Computed values

## cubic magnesium oxide (Fm-3m, cubic), Ga_Mg-Ga_Mg associate, charge +1, spin 1/2, about C2v symmetry, nucleus: Mg with 6 O at 2.05 to 2.13 Å, 4.32 Å from the atom with the most spin, mean of 2 alike
HSE06 results
remark: this charge is never the stable one
quadrupole coupling eQVzz/h of ²⁵Mg: -3.13 MHz
field-gradient asymmetry η: 0.50
net spin on the atom (in its Voronoi cell): 0.009 electrons
net s spin on the atom (in its PAW sphere): 0.003 electrons
net p spin on the atom (in its PAW sphere): 0.001 electrons
net d spin on the atom (in its PAW sphere): 0.001 electrons